{"compound": "BrClCuO2Sr2", "space_group": "No. 107", "system": "(100) face, 7.9 Å thin film", "method": "PBEsol", "work function [eV]": 5.24}